Calculated properties

- Al4P2AsSb [Cm], -3% uniaxial strain along [010]: PBE+D3 theoretical minimum direct band gap 0.652 eV
- YLuO3 [P3m1, no. 156]: rSCAN theoretical minimum direct band gap 4.846 eV
- ordered H2Mg0.5Zn0.5O2 [C2/m, no. 12], uniaxially strained by +0.75% along [010]: HSE06@PBE theoretical minimum direct band gap 5.370 eV
- GaS (gallium(II) sulfide), free-standing 2D crystal: PBE0@PBE theoretical minimum direct band gap 4.596 eV